Computed values

When the Mo adatom on F-precovered, Si-terminated Mo₃Si(110) (5.9 F/nm²) (supercell area of 1.35 nm²) is calculated with rev-vdW-DF2, the sum of net atomic Bader charges over the adsorbate is 0.74 e, the work function shift upon adsorption is -0.67 eV and the wavenumber of the stiffest harmonic adsorbate mode is 229 cm⁻¹.

When CH₃O(ads) on Ru(0001) precovered with cyclopentadienyl (Cp) groups at 1.3 per nm² (supercell area of 1.59 nm²) is calculated with rev-vdW-DF2, the sum of net atomic Bader charges over the adsorbate is -0.49 e, the work function shift upon adsorption is -0.26 eV and the wavenumber of the stiffest harmonic adsorbate mode is 2995 cm⁻¹.

When the O₂ adsorbate on Ir(211) with an existing adlayer of 1.6 C5H4Me per nm² (supercell area of 1.82 nm²) is calculated with rev-vdW-DF2 (remark: an adsorbed state may be short-lived), the sum of net atomic Bader charges over the adsorbate is -0.82 e, the work function shift upon adsorption is 0.16 eV and the wavenumber of the stiffest harmonic adsorbate mode is 566 cm⁻¹.

When AlMe2(OiPr) adsorbed on Ge(100)-(2×1), with one Cl on each dimer atom (adsorbed without dissociation, 0.78/nm²) is calculated with r2SCAN+rVV10 (remark: at best metastable, as a reacted form is lower in r2SCAN+rVV10), the adsorbate charge state from Bader charge analysis (net charge, electron gain negative) is 0.02 e and the VL shift upon adsorption is 0.16 eV.